First-principles data

- CsMg4SbBi2 (space group P4/mmm): LDA mh* (harmonic average over directions) 0.228 m₀, Voigt–Reuss–Hill shear modulus 16.13 GPa, VRH Young's modulus 39.91 GPa, C11 61.81 GPa, C12 11.10 GPa
- cesium tribromide (space group P-1): r²SCAN (remark: without LO-TO splitting) highest optical phonon frequency at Γ 166 cm-1
- FeInBr6 (space group P-1): GGA-PBEsol (remark: doubtful: the result may have an error that comes from the set-up or the analysis) maximum spin magnetic moment on a single atom 3.678 Bohr magnetons
- V2CPb (space group P6_3/mmc): HISS frequency of the lowest Γ-point optical mode (negative values denote imaginary frequencies) 46.89 cm-1